- zinc hexafluorostannate (ZnSnF6) (R-3): r2SCAN+U net magnetic moment μ 0.00 μ_B/atom